Computed values

Sb2Se2Te [R3m], -2.4% uniaxial strain parallel to [1-100]
functional: r²SCAN+D3(BJ)
energy relative to the unstrained cell: 3.589 meV/atom
uniaxial stress, positive in tension: -1.647 GPa

KNa3Te2 (potassium sodium telluride) [P-4m2]
functional: AM05
electron effective mass: 0.24 electron masses

CdZnGe2Sb4 [I-4]
functional: optPBE-vdW
calculated band gap: 0.0 eV

WV3N4 (tungsten vanadium nitride) [Pmm2]
functional: MACE-MPA-0 (machine-learned potential)
bulk modulus: 292 GPa